First-principles data

[optB88-vdW] MgY2Au (P4/mmm): density of electronic states g(E) within roughly 0.2 eV on either side of the Fermi level = 0.811 states/eV per atom, mean Fermi speed = 3.266 10⁵ m/s
[Stillinger-Weber (force field)] trigonal HgZn3Se2Te2 (P3m1), +3% uniaxial strain along [11-20]: V/N = 26.8 Å^3/atom